{"compound": "zirconium nitride", "space_group": "Fm-3m", "system": "in tension along [110], other stresses relaxed", "method": "DFT (r2SCAN)", "remark": "past the first instability in r2SCAN", "length of the most stretched Zr–N bond at 37.5% tensile strain [Å]": 2.705, "length of the most stretched Zr–N bond at 40% tensile strain [Å]": 2.741, "length of the most stretched Zr–N bond at 42.5% tensile strain [Å]": 2.777, "length of the most stretched Zr–N bond at 45% tensile strain [Å]": 2.814}